Simulation summary

We ran harmonic transition-state theory on optB88-vdW//rev-vdW-DF2 on Si2H6(ads) → SiH3SiH2(ads) + H(ads) on TiSi(210) (Si termination, b < c < a setting) (remark: the same calculation in rev-vdW-DF2 missed its lab check on barriers; an adsorbate has partly split; the barrier may be far too high, as the path may not begin at the reactant's lowest pose) and found that its base-10 logarithm of the forward reaction rate constant in s⁻¹ at 200 °C is 9.5, its base-10 logarithm of the forward reaction rate constant in s⁻¹ at 300 °C is 10.3 and its base-10 logarithm of the forward reaction rate constant in s⁻¹ at 400 °C is 10.8. We ran harmonic transition-state theory on rev-vdW-DF2 on the splitting of surface-bound Al(CH3CH(CH2)CH3)F into adsorbed Al(CH3CH(CH2)CH3) and one fluorine adatom on a RuAl(100) slab terminated by aluminum (remark: this method missed its lab check on barriers) and found that its base-10 logarithm of the forward reaction rate constant in s⁻¹ at 200 °C is 4.6, its base-10 logarithm of the forward reaction rate constant in s⁻¹ at 300 °C is 6.1, its base-10 logarithm of the forward reaction rate constant in s⁻¹ at 400 °C is 7.2 and its log10 of the reverse rate constant in s⁻¹ at 300 °C, per site at unit coverages is 10.9. We ran harmonic transition-state theory on RPBE//rev-vdW-DF2 on the reaction Ni(Cp)* + H* → Ni* + CpH* on Si-terminated NiSi2(111) (remark: the saddle is only one stage's, and another may be higher; DFT didn't follow the whole path) and found that its common logarithm of the rate constant of the forward reaction in s⁻¹ per site, at 200 °C and unit coverages is -3.8, its common logarithm of the rate constant of the forward reaction in s⁻¹ per site, at 300 °C and unit coverages is -1.1, its common logarithm of the rate constant of the forward reaction in s⁻¹ per site, at 400 °C and unit coverages is 0.8 and its log10 of the reverse rate constant in s⁻¹ at 300 °C, per site at unit coverages is 0.1. We ran harmonic transition-state theory on optB88-vdW//rev-vdW-DF2 on *CH2CHC → *CHCHC + *H on the Al/Sc-terminated Al3Sc(111) facet (remark: the same calculation in rev-vdW-DF2 missed its lab check on barriers) and found that its base-10 logarithm of the forward reaction rate constant in s⁻¹ at 200 °C is 8.2, its base-10 logarithm of the forward reaction rate constant in s⁻¹ at 300 °C is 9.0, its base-10 logarithm of the forward reaction rate constant in s⁻¹ at 400 °C is 9.5 and its log10 of the reverse rate constant in s⁻¹ at 300 °C, per site at unit coverages is 6.3. When breakdown of CHNCH2CH2N already adsorbed on Al/Ni-terminated NiAl(110) into NCH2CH2N* and CH* is calculated with harmonic transition-state theory on rev-vdW-DF2 (remark: this method missed its lab check on barriers), the base-10 logarithm of the forward reaction rate constant in s⁻¹ at 200 °C is 2.9, the base-10 logarithm of the forward reaction rate constant in s⁻¹ at 300 °C is 4.8, the base-10 logarithm of the forward reaction rate constant in s⁻¹ at 400 °C is 6.1 and the log10 of the reverse rate constant in s⁻¹ at 300 °C, per site at unit coverages is 2.6. We ran harmonic transition-state theory on r²SCAN+rVV10//rev-vdW-DF2 on scission of CH3OH* into CH3O* and H* on the (100) face of the δ phase of Ni2Si terminated by Ni (axes b < a < c) (remark: the same calculation in rev-vdW-DF2 missed its lab check on barriers) and found that its base-10 logarithm of the forward reaction rate constant in s⁻¹ at 200 °C is 3.1, its base-10 logarithm of the forward reaction rate constant in s⁻¹ at 300 °C is 4.7, its base-10 logarithm of the forward reaction rate constant in s⁻¹ at 400 °C is 5.9, its log10 of the reverse rate constant in s⁻¹ at 300 °C, per site at unit coverages is 1.5 and its log10 of the reaction probability per incident gas molecule at 300 °C is -3.1. When the reaction RhO(Me-amd)* → Rh(Me-amd)* + O* on Rh(111) (Me-amd: N,N'-dimethylacetamidinate) is calculated with harmonic transition-state theory on optB88-vdW//rev-vdW-DF2 (remark: the same calculation in rev-vdW-DF2 missed its lab check on barriers), the base-10 logarithm of the forward reaction rate constant in s⁻¹ at 200 °C is 9.6, the base-10 logarithm of the forward reaction rate constant in s⁻¹ at 300 °C is 10.3, the base-10 logarithm of the forward reaction rate constant in s⁻¹ at 400 °C is 10.8 and the log10 of the reverse rate constant in s⁻¹ at 300 °C, per site at unit coverages is 11.2. When the reaction Ru(Me-amd)2(CO)2* + O* → Ru(CH3NC(CH3)NCH2)(Me-amd)(CO)2* + OH* on Ru(10-11) (Me-amd: N,N'-dimethylacetamidinate) is calculated with harmonic transition-state theory on optB88-vdW//rev-vdW-DF2 (remark: the same calculation in rev-vdW-DF2 missed its lab check on barriers; a lower path, on which other bonds change too, may exist), the common logarithm of the rate constant of the forward reaction in s⁻¹ per site, at 200 °C and unit coverages is -1.8, the common logarithm of the rate constant of the forward reaction in s⁻¹ per site, at 300 °C and unit coverages is 0.6, the common logarithm of the rate constant of the forward reaction in s⁻¹ per site, at 400 °C and unit coverages is 2.4 and the log10 of the reverse rate constant in s⁻¹ at 300 °C, per site at unit coverages is 2.2. We ran harmonic transition-state theory on rev-vdW-DF2 on formation of TiBr3* and CH4* from Ti(CH3)Br3* and H* on Al-terminated γ-TiAl(110) (remark: this method missed its lab check on barriers; a much lower path may exist) and found that its common logarithm of the rate constant of the forward reaction in s⁻¹ per site, at 200 °C and unit coverages is -2.2, its common logarithm of the rate constant of the forward reaction in s⁻¹ per site, at 300 °C and unit coverages is 0.5, its common logarithm of the rate constant of the forward reaction in s⁻¹ per site, at 400 °C and unit coverages is 2.5 and its log10 of the reverse rate constant in s⁻¹ at 300 °C, per site at unit coverages is -0.7. When H2O* + I* -> HI* + OH* on Ir (111) is calculated with harmonic transition-state theory on optB88-vdW//rev-vdW-DF2 (remark: the same calculation in rev-vdW-DF2 missed its lab check on barriers), the common logarithm of the rate constant of the forward reaction in s⁻¹ per site, at 200 °C and unit coverages is -7.9, the common logarithm of the rate constant of the forward reaction in s⁻¹ per site, at 300 °C and unit coverages is -4.5, the common logarithm of the rate constant of the forward reaction in s⁻¹ per site, at 400 °C and unit coverages is -2.0 and the log10 of the reverse rate constant in s⁻¹ at 300 °C, per site at unit coverages is 11.8. We ran harmonic transition-state theory on RPBE//rev-vdW-DF2 on SiBr3CH3* → SiBr2CH3* + Br* on the Si-terminated NbSi2(10-12) surface (remark: the surface itself rearranges; the reactant is unbound in this method, so this means little) and found that its base-10 logarithm of the forward reaction rate constant in s⁻¹ at 200 °C is 6.8, its base-10 logarithm of the forward reaction rate constant in s⁻¹ at 300 °C is 7.8 and its base-10 logarithm of the forward reaction rate constant in s⁻¹ at 400 °C is 8.5. We ran harmonic transition-state theory on r²SCAN+rVV10//rev-vdW-DF2 on SiF(CH3)2* → Si(CH3)2* + F* on W(110) (remark: the same calculation in rev-vdW-DF2 missed its lab check on barriers) and found that its base-10 logarithm of the forward reaction rate constant in s⁻¹ at 200 °C is 7.9, its base-10 logarithm of the forward reaction rate constant in s⁻¹ at 300 °C is 8.8, its base-10 logarithm of the forward reaction rate constant in s⁻¹ at 400 °C is 9.5 and its log10 of the reverse rate constant in s⁻¹ at 300 °C, per site at unit coverages is 8.7.